Ca2AlTaO6 (I4/m) (-1% uniaxial strain along [100]) was studied in DFT-LDA, where its calculated Eg equals 3.99 eV.